DFT results

Formula  System  Theory  Remark  Result
amorphous In-Zn oxide (In:Zn = 1:2)  O atom (bonded to 4 Zn; 3.23 Å from the defect) at an O vacancy (charge +2; the missing O was bonded to 4 Zn; nearest metals Zn at 2.0 Å, Zn at 2.1 Å, Zn at 2.3 Å, Zn at 2.5 Å and Zn at 3.5 Å)  HSE06 on r2SCAN geometries  such values missed their lab check; a learned potential made the glass; includes a lasting rearrangement of the glass  ¹⁷O quadrupole coupling C_Q (eQV_zz/h) -1.69 MHz
non-crystalline In-Zn oxide of metal composition In:Zn = 2:1  O atom (bonded to 2 In and 2 Zn; 3.80 Å from the defect) at interstitial H (charge -1; as H on metal; nearest metals In at 1.8 Å, In at 1.9 Å, Zn at 2.9 Å, In at 3.0 Å and In at 3.2 Å)  LAK on r2SCAN geometries  such values missed their lab check; a learned potential made the glass; usually not the lowest form at this charge  ¹⁷O quadrupole coupling C_Q (eQV_zz/h) -2.24 MHz
MoOCl$_3$* → MoCl$_3$* + O* on Mo(110) already carrying 7.1 × 10¹⁴ CH$_3$/cm²  surface cell area 1.12 nm²  harmonic transition-state theory on RPBE//rev-vdW-DF2  the saddle has no imaginary mode on a rigid slab; the layer rearranges into a higher form than its reference, and a lower one may exist; may be too fast, as any rise to the separated fragments isn't counted; further bonds break past the saddle  base-10 logarithm of the reaction probability per incident gas molecule at 300 °C, if not blocked by the layer -12.8
SiHI$_2$/Si-terminated Mo$_3$Si(110) with an Cl precoverage of 8.9 nm⁻²  surface cell area 1.35 nm²  optB88-vdW//rev-vdW-DF2  the same calculation in rev-vdW-DF2 missed its lab check on clean surfaces; the surface itself rearranges; an adsorbed state may be short-lived  adsorption energy penalty vs. the clean surface (positive = weaker binding) 2.46 eV
OH/H$_2$O-terminated GaN(0001) (3:1 ratio, one ligand on every top Ga)  etch step *Ga + *OH + HF(g) + HF(g) → *Ga-F + HF(g) + H2O(g) (HF turning OH into H2O, with a second HF as the proton's relay), 1.05 nm² surface cell  RPBE//r2SCAN+rVV10  not checked against measurements; a higher saddle may lie on the way; the polar slab has an unscreened field; the saddle covers only a later part of the step; the saddle may be that of another motion; the surface is metastable, as it has a lower form  E$_{TS}$ − E$_{intermediate}$ 0.71 eV; transition state energy with respect to the separated reactants -0.12 eV; largest cumulative energy rise from any state to a later one on the reaction and desorption pathway 0.71 eV
SiO$_2$-covered Si(001) (model #3)  added N atom (bonded to 1 H at 1.01 Å and 2 Si at 1.68 to 1.71 Å; 1.1 Å into the Si from the interface) at a regular Si-Si bond with added NH (charge 0; 1.2 Å into the Si from the interface) in a stack  HSE06  one small model of the interface  ground-state intrinsic atomic orbital charge q$_{IAO}$ of N -1.05 e
a-Al$_2$O$_3$ on a-InGaZnO$_4$  O atom (bonded to 3 Al at 1.77 to 1.88 Å; 4.1 Å from the defect's centre; 3.7 Å into the amorphous Al2O3 from the interface) at an O vacancy with added 2 F (charge 0; 2.4 Å into the amorphous Al2O3 from the interface) in a stack  r2SCAN ΔSCF on HSE06 geometries  atoms' shifts narrowly missed their lab check; one small model of the interface  O 1s BE shift (reference: mean peak position inside the amorphous Al$_2$O$_3$, defect absent) 0.52 eV
TiN/Al$_{0.67}$Sc$_{0.33}$N/TiN stack in short circuit ((0001)-oriented wurtzite film, Ti-terminated (111) electrodes)  8 cation planes thick, ordered alloy with zigzag chains of the rarer cation, rock-salt TiN strained to fit the film, abrupt single-domain model, with 1 N removed and 1 O added for each outermost cation at its top interface, polarized away from the top interface, at the interface that the polarization points away from  r2SCAN+rVV10  not checked against measurements; the electrode is strained by up to 5.6%  Al(film)–Ti(electrode) contacts per unit interface area 21.7 per nm²; minimum d(Al–Ti) across the interface (film Al, electrode Ti) 2.89 Å; mean contact distance d(Al_film–Ti_electrode) 2.98 Å